Q: What does MACE-MPA-0 (machine-learned potential) give for Ti3Ag3Au [Cmmm] (remark: without LO-TO splitting)?
A: The top optical phonon is 268 cm⁻¹.

Q: What does rigid-ion Morse (force field) give for Zn4SnSiO8 [P3m1] (remark: without LO-TO splitting)?
A: The top optical phonon is 901 cm⁻¹.

Q: What does LDA give for RbSrRhF6 [F-43m] (remark: without LO-TO splitting)?
A: The top optical phonon is 582 cm⁻¹.

Q: What does PET-OMat-S (machine-learned potential) give for tricobalt carbide [R-3c] (remark: without LO-TO splitting)?
A: The top optical phonon is 638 cm⁻¹.

Q: What does PBEsol give for Mg5TeSe4 [Immm] (remark: without LO-TO splitting)?
A: The top optical phonon is 290 cm⁻¹.

Task: estimate the PET-MAD-S 1.6+D3(BJ) (machine-learned potential) result for C2H4Sb4 [Cc] (P = 3 GPa) (remark: without LO-TO splitting).
Answer: top optical phonon 3043 cm⁻¹

Task: estimate the PET-OMat-S (machine-learned potential) result for MgPbZnSe3 [P3m1] (remark: without LO-TO splitting).
Answer: top optical phonon 243 cm⁻¹

Task: estimate the PET-OMat-S (machine-learned potential) result for Na2SnSeTe [P21/m] (remark: without LO-TO splitting).
Answer: top optical phonon 207 cm⁻¹

Task: estimate the r2SCAN result for BaPtSi3 [I4mm] (under biaxial strain of -4.5% in the (001) plane, other dimensions fixed) (remark: without LO-TO splitting).
Answer: top optical phonon 383 cm⁻¹

Q: What does r2SCAN give for CuFeSb [P4/nmm] (remark: without LO-TO splitting)?
A: The top optical phonon is 244 cm⁻¹.

Task: estimate the PBEsol result for Zr6CSn [R-3] (remark: without LO-TO splitting).
Answer: top optical phonon 588 cm⁻¹

Task: estimate the MACE-MPA-0 (machine-learned potential) result for YAgCuCd [F-43m] (remark: without LO-TO splitting).
Answer: top optical phonon 147 cm⁻¹

Task: estimate the PET-OMat-S (machine-learned potential) result for CsMg4Bi3 [P4/mmm] (remark: without LO-TO splitting).
Answer: top optical phonon 236 cm⁻¹

Q: What does rVV10 give for C12H12S4 [P21/c] (remark: doubtful: the cell isn't fully relaxed; without LO-TO splitting)?
A: The top optical phonon is 3025 cm⁻¹.

Task: estimate the PBEsol result for LaCoPb6 [P4/mmm] (remark: without LO-TO splitting).
Answer: top optical phonon 135 cm⁻¹

Task: estimate the rVV10 result for C3H5Br5NNb [Pna21] (with the lattice vectors of C3H5Cl5NNb) (remark: without LO-TO splitting).
Answer: top optical phonon 3069 cm⁻¹

Task: estimate the PBEsol result for LaAgGa2Al [I-4m2] (remark: without LO-TO splitting).
Answer: top optical phonon 264 cm⁻¹

Task: estimate the PET-OMat-S (machine-learned potential) result for Cd4TaNbO9 [P3c1] (remark: without LO-TO splitting).
Answer: top optical phonon 742 cm⁻¹

Q: What does PBEsol give for Ni8Li3ZnGe4 [I4/mmm] (remark: without LO-TO splitting)?
A: The top optical phonon is 508 cm⁻¹.

Task: estimate the PET-OMat-S (machine-learned potential) result for Tl4CdHgSi2S8 [P-42m] (remark: without LO-TO splitting).
Answer: top optical phonon 475 cm⁻¹

Q: What does r2SCAN give for Li2CsAsI6 [R-3] (remark: without LO-TO splitting)?
A: The top optical phonon is 247 cm⁻¹.

Task: estimate the HSE12s result for V2CTe [P63/mmc] (remark: without LO-TO splitting).
Answer: top optical phonon 620 cm⁻¹

Task: estimate the EAM (force field) result for TiWMo2Co12 [P-6m2] (remark: without LO-TO splitting).
Answer: top optical phonon 334 cm⁻¹

Q: What does r2SCAN give for TiMnIrPt [Pmmm] (remark: doubtful; without LO-TO splitting)?
A: The top optical phonon is 263 cm⁻¹.